orthorhombic platinum silicide (Pnma), aluminum substituting for platinum (Al(Pt))
functional: PBEsol
remark: the crystal distorts easily, so it may depend on the cell
relaxation volume V_rel calculated with a supercell of 192 lattice sites: 1.3 Å3
d_min(defect–Si): 2.49 Å
off-centre displacement of the Al defect atom from its site: 0.15 Å
net atomic charge of the Al defect atom from Bader analysis: 2.02 e

oxidative reaction of CH3C(O)OOH with the Ge–Ge linkage of GeH(GeH3)2–GeH3 (a molecular model of germanium) in aqueous medium, 3 further explicit waters, etchant at 1 mol/L, one-step oxidation
functional: PBE0-D3(BJ)/SMD//B3LYP-D4
remark: this method missed its lab check
ΔG of the reactant complex vs. separated reactants (25 °C): 22.0 kJ mol⁻¹
Gibbs energy of the transition state relative to the separated reactants (2 Ge-O bonds form, Ge-Ge breaks and O-O breaks, 25 °C): 127.8 kJ/mol
Gibbs free energy of the product complex relative to the separated reactants at 25 °C: -310.2 kJ mol⁻¹

P_W in W(110) (site depth 2.2 Å)
functional: rev-vdW-DF2
remark: this method missed its lab check on pure metals
substitution energy of P for W (P referenced to gas-phase PH3 minus 3/2 H2, W to solid W): 1.10 eV
solute segregation energy (zero at the corresponding site 4.4 Å deep, negative where this site is more stable): 0.19 eV

Ge-Ge bond-breaking attack of HF2⁻(aq) on the Ge(GeH3)F2-GeH3 cluster model of germanium, 3 further explicit waters, etchant at 1 mol/L, associative path
functional: LC-ωPBE-D3(BJ)/SMD//B3LYP-D4
remark: this method missed its lab check; no saddle was found, so a constrained structure stands in for it
free energy of TS1 (Ge–F formation with H transfer) relative to the isolated reactants at 25 °C: 40.4 kJ mol⁻¹

Mo((CH3)3CN)(N(CH3)2)2 adsorbed on Si-terminated hexagonal MoSi2(10-11)
functional: rev-vdW-DF2
adsorbate net charge from Bader charge analysis: -1.02 e
adsorption-induced work function change at a coverage of one adsorbate per 1.78 nm²: -1.14 eV
upper end of the adsorbate's harmonic vibrational spectrum: 3072 1/cm

cubic silicon (Fd-3m), in tension along [100], other stresses relaxed
functional: r2SCAN
lateral strain normal to both the tensile axis and [010] at 15% elongation: -2.8 %
lateral strain normal to both the tensile axis and [010] at 17.5% elongation: -3.0 %
lateral strain normal to both the tensile axis and [010] at 20% elongation: -3.2 %
lateral strain normal to both the tensile axis and [010] at 22.5% elongation: -3.5 %
lateral strain normal to both the tensile axis and [010] at 25% elongation: -3.8 %
lateral strain normal to both the tensile axis and [010] at 27.5% elongation: -4.5 %

InP (F-43m) with Te on 6.25% of the P sites (1.2×10²¹ cm⁻³), periodic array of neutral dopants, at the undoped r2SCAN+rVV10 lattice
functional: r2SCAN
remark: not checked against measurements
Δ_SOC(E_F − E_C) for the undoped host with rigid bands at the same electron concentration n: -0.002 eV

aqueous-phase hydrolysis of the Si-O linkage by H3O⁺ in the Si(CH3)2(OH)-OSi(OH)3 cluster representing a low-κ organosilicate dielectric, 3 further explicit waters, etchant at 1 mol/L, associative path
functional: PBE0-D3(BJ)/SMD//B3LYP-D4
remark: this method missed its lab check; probably too high, as the hydronium must stay beside the bond
ΔG of the reactant complex vs. separated reactants (25 °C): 13.5 kJ mol⁻¹
ΔG(separated reactants → intermediate adduct) at 25 °C: 90.2 kJ mol⁻¹
free energy of the second transition state (Si–O bond breaking) relative to the isolated reactants at 25 °C: 101.9 kJ mol⁻¹
Gibbs free energy of the product complex relative to the separated reactants at 25 °C: 45.1 kJ mol⁻¹

Si44N62H26 supercell representing amorphous SiN:H with 20 at% H, reaction Si-N + H2S → Si-SH + H-N of one molecule with one Si-N bond, mean over 3 typical bonds
functional: PBE0-D3(BJ) on r2SCAN+rVV10 geometries
remark: the same calculation in r2SCAN+rVV10 missed its lab check on reaction energies; the glass is a bond-switching model; many such bonds gave no path; at some sites the attacked bond doesn't fully break; at some sites it includes a lasting rearrangement of the glass
ΔE_rxn (vs. free molecule + empty glass, negative = favourable): 1.72 eV

amorphous InGaZnO4 of low density (5.24 g/cm³), O atom (neighbours Ga at 1.89 Å (which has 4 O), Ga at 1.91 Å (5 O), Zn at 2.04 Å (4 O), In at 2.42 Å (5 O)), defect-free, quenched sample 2, 1 eV broadening, energy scale calibrated to ZnO's measured peak
functional: r2SCAN with a full core hole
remark: such values missed their lab check; a learned potential made the glass
O K-edge absorption threshold (taken at a cross-section of 0.25 Mb): 532.83 eV
center of mass of the O K-edge XAS spectrum between 528 and 548 eV: 538.44 eV
location of the 1st of 2 maxima in the O K-edge absorption cross-section: 534.8 eV
energy of the 2nd of 2 peaks in the O K-edge XANES: 541.8 eV

wurtzite AlN with Sc on 25% of the cation sites, with the dopants confined to every second basal plane, stress-free, Al36Sc12N48 cell, lowest unconstrained path found for polarization reversal in 48 formula units
functional: LDA
remark: not checked against measurements
switching barrier E_b: 75.4 meV per formula unit

single gas-phase pair of neutral Rh and Pt atoms, lowest electronic state found, relative to the separate atoms
functional: scalar-relativistic PBE0
remark: not checked against measurements; lacks spin-orbit coupling, which matters here
interaction energy at a separation of 1.1 Å: 155.1 eV
interaction energy at a separation of 1.2 Å: 96.38 eV
interaction energy at a separation of 1.3 Å: 60.22 eV
interaction energy at a separation of 1.4 Å: 36.37 eV
interaction energy at a separation of 1.5 Å: 21.35 eV
interaction energy at a separation of 1.6 Å: 11.90 eV

the gas-phase dissociative ionization e⁻ + PH2(OtBu) → PH(OtBu) + H⁺ + 2 e⁻
functional: r2SCAN-D4//ωB97X-D3(BJ)
remark: not checked against measurements
0 K thermochemical limit for the reaction: 16.69 eV

clean Ru(0001) surface, C atom (in CH3Zn; bonded to 3 H and Zn) of reacted ZnMe2 (split into CH3Zn (on Ru) and CH3 (on Ru)), coverage 0.99 per nm²
functional: RPBE ΔSCF on r2SCAN+rVV10 geometries
remark: its lab check passed, but had no case like this; other products may be lower; a charge-transfer final state, so the main line may lie higher
binding energy of the C 1s photoemission line (zero at the Fermi level, calibrated using one measured line): 282.94 eV

wurtzite gallium nitride, germanium substituting for nitrogen (Ge(N)), charge +1, spin 1, about C3v symmetry, nucleus: Ga with 3 N at 1.90 to 1.92 Å and 1 Ge at 2.35 Å, 2.35 Å from the atom with the most spin, mean of 3 alike
functional: HSE06
remark: the isotropic part lacks core polarization
gallium-69 hyperfine parameter along the principal axis of weakest coupling: -7.22 MHz
intermediate-magnitude principal value of the ⁶⁹Ga hyperfine tensor: -7.38 MHz
largest-magnitude principal value of the ⁶⁹Ga hyperfine tensor: 73.9 MHz

a-Si3N4 with 4.3 NH2/nm² and 4.3 NH/nm², reaction N-H* + SiMe3(NEt2) → N-SiMe3* + HNEt2 (SiMe3(NEt2) = (diethylamino)trimethylsilane), 1.16 nm² cell, gas at 10 Pa
functional: transition-state theory on optB88-vdW//r2SCAN+rVV10
remark: not checked against measurements; its edge-sharing tetrahedra may be unusually reactive; one patch of a glass that a learned potential made; the slab has a lower form
activation energy from the local Arrhenius slope for gaseous product desorption at 250 °C: 0.63 eV
log10(k_des/s⁻¹) of the gaseous product at 250 °C: 11.0

one Al atom on defect-free freestanding single-layer 1T-HfSe2, where it lands, in a periodic sheet of 48 atoms
functional: HSE06+rVV10 on r2SCAN+rVV10 geometries
remark: the spin state depends on the k-mesh
highest occupied eigenvalue aligned to the electrostatic vacuum potential on the atom's side: -4.91 eV
LUMO energy referenced to vacuum at the atom-bearing face: -4.67 eV

w-GaN:Dy with Dy at 33.3% of cation sites, stress-free, one quasi-random Ga32Dy16N48 cell, single domain
functional: LDA
remark: not checked against measurements
e33 piezoelectric coefficient: 1.80 C m⁻²
e31 piezoelectric coefficient: -0.66 C m⁻²
e15 piezoelectric coefficient: -0.35 C m⁻²
piezoelectric modulus e31,f of a laterally clamped film: -1.66 C m⁻²

cristobalite-like germanium diselenide (I-42d), tin substituting for selenium (Sn(Se))
functional: r2SCAN+rVV10 with HSE06 band edges
ZPL (e⁻ capture at q = +2): 1.58 eV
Franck–Condon shift for electron capture at charge +2: 0.54 eV
average vibrational quantum for electron capture by a centre of charge +2: 16 meV
Huang–Rhys factor S (lower bound, electron capture, q = +2): 34.6
classical electron capture barrier for charge state +2: 0.50 eV
PL FWHM (300 K, electron capture, initial charge +2): 0.40 eV

clean Mo(110) surface, N atom (bonded to 2 C and Zr, and to Mo of the surface; one of 3 alike) of intact adsorbed Zr(NMe2)4, coverage 0.89 per nm²
functional: r2SCAN+rVV10
smallest bond length d(N–C): 1.46 Å
largest bond length d(N–C): 1.47 Å
d(N–Zr): 2.18 Å
nitrogen–molybdenum bond distance to the surface: 2.31 Å
vertical offset Δz from the highest non-H atom of the pre-adsorption surface: 2.4 Å

gaseous Mo(NH2)3, name: triamidomolybdenum
functional: ωB97M-V//ωB97X-D3(BJ)
positive-ion energy change on relaxing from the neutral's geometry: -1.39 eV

rock-salt MgO with 4 Sr for Mg in 16 formula units, one quasi-random cell, stress-free, space group Cm, pseudocubic axes a ≤ b ≤ c, single domain at 0 K and fixed strain
functional: LDA
remark: not checked against measurements; the cell is polar, so this may be a frozen ferroelectric's response; r2SCAN+rVV10 misses the rise in permittivity seen in real (Be,Mg)O films
large-signal ε_r (E ∥ b, ±1 MV/cm): 47.6
b-axis induced polarization at E = 1 MV/cm (stiffer bias polarity): 3.77 μC/cm2
energy storage density at 1 MV/cm along b, in the stiffer direction: 1.51 J/cm³
P_ind along b at 1 MV/cm (softer field polarity): 4.48 μC/cm2
stored energy density at 1 MV/cm along the b axis for the softer field polarity: 1.84 J/cm³

isolated slab with 5 metal-atom layers built from bulk P21/c ZrO2 in the (-111) orientation, with 1 × (3 O replaced by 2 N) on each face per 44 Å² cell
functional: r2SCAN+rVV10
remark: not checked against measurements
surface energy σ (mean of both faces, relative to the crystal and free NH3 and H2O at 0 K): 3.33 J/m2
total energy referenced to the monoclinic (P21/c) bulk crystal and isolated NH3 and H2O at T = 0 K: 921.0 meV per cation
substitution energy relative to the bare film per 3 O replaced with 2 N, with NH3 as reactant and H2O as product (negative if favourable): 5.436 eV
absolute difference in E_vac between the top and bottom surfaces: 0.01 eV
ΔIP vs. bare film (bulk VBM reference, mean of both surfaces): -0.90 eV

hexagonal TaBaSe3 (P63/mmc), r2SCAN structure
functional: r2SCAN+SOC
remark: without dispersion, so weakly bound layers or chains may lie too far apart
resistivity–mean free path product for transport along a, constant-λ approximation: 86.8 ×10⁻¹⁶ Ω m²
c-axis ρ₀λ figure of merit in the constant-mean-free-path approximation: 29.2 ×10⁻¹⁶ Ω m²
ρλ product (constant mean free path, from the direction-averaged conductivity): 52.3 ×10⁻¹⁶ Ω m²